When Pt<sub>2</sub>Pd<sub>2</sub>Al<sub>3</sub>Zn [Fmm2] is calculated with DFT (LDA), the N(E) within ~0.4 eV of E<sub>F</sub> is 0.363 states/eV per atom.